{"compound": "orthorhombic Na₂AgAuTeSe", "space_group": "No. 25", "method": "PBE", "Na₂Ag₂TeSe–Na₂Au₂TeSe mixing energy (P4mm endmembers as reference) [meV/atom]": -7.512}